Simulation summary

1. gallium selenide, point defect V_Se^0 in a sheet, under -0.8% of biaxial strain in its plane, 36-atom cell: DFT-PBEsol ionization energy 5.57 eV
2. lonsdaleite (carbon), (10-11) facet, 12.5 Å film, hydrogen-capped: HSE06@PBE ionization energy 3.61 eV